## ClInTe (space group Pnnm, no. 58)
r2SCAN+rVV10 results
density: 4.83 g/cm^3
energy above the lowest-energy combination of other phases: 1 meV/atom
cohesive energy: 3.03 eV per atom

## Cl₃Zr (space group P6₃/mcm, no. 193)
rVV10 results
density: 3.12 g/cm^3
D(E_F): 0.37 per eV per atom
measured: Cl3Zr (phase not stated): density 3.05 g/cm³

## Bi₂O₉SrTa₂ (space group I4/mmm, no. 139)
DFT (r2SCAN) results
density: 8.93 g/cm^3
energy above the lowest-energy combination of other phases: 21 meV/atom
cohesive energy: 6.00 eV per atom
measured: Bi2O9SrTa2 (Cmc21): density 8.801 g/cm³ (from XRD lattice parameters)

## Li2TiN2 (space group P-3m1)
optB86b-vdW results
density: 3.41 g/cm^3

## B₂NbW (space group Amm2, no. 38)
DFT (r2SCAN) results
density: 11.44 g/cm^3
energy above the lowest-energy combination of other phases: -16 meV/atom
cohesive energy: 7.33 eV per atom
D(E_F): 0.36 per eV per atom

## HfSi₂Th₂ (space group P4/mbm, no. 127)
DFT (r2SCAN) results
density: 9.91 g/cm^3
energy above the lowest-energy combination of other phases: 88 meV/atom
cohesive energy: 6.17 eV per atom
D(E_F): 0.73 per eV per atom

## CaLiSb (space group Pnma, no. 62)
DFT (r2SCAN) results
density: 3.80 g/cm^3
energy above the lowest-energy combination of other phases: -85 meV/atom
cohesive energy: 3.18 eV per atom

## Cd₂MgO₆Te (space group R3, no. 146)
DFT (r2SCAN) results
density: 6.74 g/cm^3
energy above the lowest-energy combination of other phases: 14 meV/atom
cohesive energy: 3.96 eV per atom

## Zn3BeTe4 (space group I-42m)
r2SCAN+rVV10 results
density: 5.59 g/cm^3
energy above the lowest-energy combination of other phases: 6 meV/atom
cohesive energy: 2.88 eV per atom

## PrAu2Si2 (space group I4/mmm)
DFT (r2SCAN) results
density: 10.22 g/cm^3
energy above the lowest-energy combination of other phases: -31 meV/atom
D(E_F): 0.23 per eV per atom

## LiCa3Ag2Pb3 (space group P-6m2)
DFT (r2SCAN) results
density: 6.90 g/cm^3
energy above the lowest-energy combination of other phases: 8 meV/atom
cohesive energy: 2.95 eV per atom
D(E_F): 0.19 per eV per atom

## B₂Ba₃O₆ (space group R3̄c, no. 167)
r2SCAN+rVV10 results
density: 5.09 g/cm^3
energy above the lowest-energy combination of other phases: -91 meV/atom
cohesive energy: 6.38 eV per atom

## N₃RbTi₂ (space group P3̄m1, no. 164)
DFT (PBEsol) results
density: 5.14 g/cm^3

## MgAl2O4 spinel (space group Fd-3m)
DFT (r2SCAN) results
density: 3.58 g/cm^3
energy above the lowest-energy combination of other phases: -41 meV/atom
cohesive energy: 6.15 eV per atom
measured: density 3.55 g/cm³ (spinel, given as specific gravity), cohesive energy 6.101 eV per atom

## Be₂I₇Li₃ (space group C2/m, no. 12)
r2SCAN+rVV10 results
density: 4.18 g/cm^3
cohesive energy: 2.86 eV per atom

## Ti3AuN (space group Pm-3m)
DFT (PBEsol) results
density: 8.62 g/cm^3
D(E_F): 1.16 per eV per atom

## PbBrCl3 (space group P21/m)
r2SCAN+rVV10 results
density: 4.26 g/cm^3
energy above the lowest-energy combination of other phases: 53 meV/atom
cohesive energy: 2.58 eV per atom

## Cs₂PtSe₂ (space group Immm, no. 71)
r2SCAN+rVV10 results
density: 6.52 g/cm^3
energy above the lowest-energy combination of other phases: -72 meV/atom
cohesive energy: 3.70 eV per atom

## CoNbO₄ (space group I4₁md, no. 109)
r2SCAN+U results
density: 5.82 g/cm^3

## CHgZr₂ (space group P6₃/mmc, no. 194)
DFT (PBEsol) results
density: 9.39 g/cm^3
D(E_F): 0.63 per eV per atom

## BS₂Ta₂ (space group R3̄m, no. 166)
r2SCAN+rVV10 results
density: 8.88 g/cm^3
energy above the lowest-energy combination of other phases: 55 meV/atom
cohesive energy: 6.90 eV per atom
D(E_F): 0.26 per eV per atom

## BrMoS (space group F4̄3m, no. 216)
DFT (r2SCAN) results
density: 5.48 g/cm^3
cohesive energy: 4.23 eV per atom

## Cl₆Cs₂InLi (space group Fm3̄m, no. 225)
r2SCAN+rVV10 results
density: 3.72 g/cm^3
energy above the lowest-energy combination of other phases: -12 meV/atom
cohesive energy: 3.40 eV per atom

## HgSrTl₂ (space group Cmcm, no. 63)
DFT (r2SCAN) results
density: 9.77 g/cm^3
energy above the lowest-energy combination of other phases: 11 meV/atom
cohesive energy: 1.97 eV per atom
D(E_F): 0.48 per eV per atom